Calculated properties

a mean-field microkinetic model on RPBE//rev-vdW-DF2 (worse than guessing on published processes) gives thermal atomic layer deposition of Ru on Ru(10-11) using CpRu(CO)2Et and H2O (doses: 10 Pa for 2 s then 100 Pa for 10 s, with 5 s purges) (remark: this model missed its lab check; the model has no sink for the precursor's carbon, so any that stays limits growth; no sign that the precursor is stable) an atomic layer deposition window, upper temperature (scanned 50–400 °C) of 400 °C. a mean-field microkinetic model on r²SCAN+rVV10//rev-vdW-DF2 (worse than guessing on published processes) gives thermal ALD of RhSi on Si-terminated MnP-type RhSi(011) (b < a < c) using RhCl3 followed by SiH3N(CH3)2 (doses: 10 Pa for 2 s then 100 Pa for 10 s, with 5 s purges) (remark: this model missed its lab check; growth from the precursor alone may be false; some by-products' volatility is assumed; saturation is unsure, as dense layers rebuild the surface; a dose's limit may be the assumed depth at some temperatures; near this end, the deposit may be partly another silicide or the metal) an atomic layer deposition window, upper temperature (scanned 50–400 °C) of 125 °C. a mean-field microkinetic model on RPBE//rev-vdW-DF2 (worse than guessing on published processes) predicts that thermal ALD of Ir on Ir(100) from Ir(MeCp)(chd), then HCOOH (doses: 10 Pa for 2 s then 100 Pa for 10 s, with 5 s purges, chd: 1,3-cyclohexadiene) (remark: this model missed its lab check; the precursor already loosens a ligand as it lands; the model has no sink for the precursor's carbon, so any that stays limits growth; no sign that the precursor is stable; near this end, a gap in growth may be false, as a full layer can jam in the model; near this end, the cycles swing, perhaps falsely, and their mean is taken) has an atomic layer deposition window, upper temperature (scanned 50–400 °C) of 325 °C. a mean-field microkinetic model on rev-vdW-DF2 (worse than guessing on published processes) predicts that thermal Rh ALD (precursor: Rh(C2H4)2(acac), reactant: O3, substrate: Rh(100)) (doses: 10 Pa for 2 s then 100 Pa for 10 s, with 5 s purges, acac: acetylacetonate) (remark: this model missed its lab check; the model has no sink for the precursor's carbon, so any that stays limits growth; no sign that the precursor is stable; saturation is unsure, as dense layers rebuild the surface; rests on which adsorbates are assumed to crowd each other; the precursor may go on decomposing, so the real window may end far lower; the film may be impure) has an atomic layer deposition window, upper temperature (scanned 50–400 °C) of 400 °C. a mean-field microkinetic model on rev-vdW-DF2 (worse than guessing on published processes) gives plasma-free ALD of Pt onto Pt(111) from (η5-C5H5)Pt(CH3)3 and O3, dosed in that order (doses: 10 Pa for 2 s then 100 Pa for 10 s, with 5 s purges) (remark: this model missed its lab check; the precursor already loosens a ligand as it lands; the model has no sink for the precursor's carbon, so any that stays limits growth; no sign that the precursor is stable; saturation is unsure, as dense layers rebuild the surface; the precursor may go on decomposing, so the real window may end far lower; the film may be impure) an atomic layer deposition window, upper temperature (scanned 50–400 °C) of 400 °C. a mean-field microkinetic model on rev-vdW-DF2 (worse than guessing on published processes) predicts that thermal ALD of Mo on Mo(111) using CpMo(CO)2(NO) followed by O3 (doses: 10 Pa for 2 s then 100 Pa for 10 s, with 5 s purges) (remark: this model missed its lab check; the growth of metal is probably false, as such processes give oxides; the precursor already loosens a ligand as it lands; the model has no sink for the precursor's carbon, so any that stays limits growth; no sign that the precursor is stable; saturation is unsure, as dense layers rebuild the surface; rests on which adsorbates are assumed to crowd each other; the precursor may go on decomposing, so the real window may end far lower; the film may be impure; by-products leave only because the model's crowding weakens their binding) has an atomic layer deposition window, upper temperature (scanned 50–400 °C) of 400 °C.